Q: What does r2SCAN+rVV10 give for Rb3MgCd2Cl9 in P-3m1?
A: The conduction-band effective mass parallel to the ab plane is 0.32 m0 and the effective electron mass in the c direction is 0.35 m0.

Q: What does r2SCAN+U+rVV10 give for Cs1 I6 Mg1 Ti1 in C2?
A: The m_e* (2° from a*) is 2.9 m0, the conduction-band effective mass at 2° from the c axis is 25 m0 and the b-axis electron effective mass is 43 m0.